HCOOH* → CHOH* + O* on Rh(111) precovered with 9.9 CO/nm² (slab cell with a surface area of 1.01 nm²) was studied in optB88-vdW//rev-vdW-DF2 (remark: not checked against measurements), where its reaction energy E_rxn, non-interacting separate adsorbates equals 1.09 eV.
the elementary step W(OH)Cl4* + H* → WCl4* + H2O* on W(110) was studied in r²SCAN+rVV10//rev-vdW-DF2 (remark: this method puts whole depositions too far uphill), where its reaction energy E_rxn, non-interacting separate adsorbates equals 0.89 eV.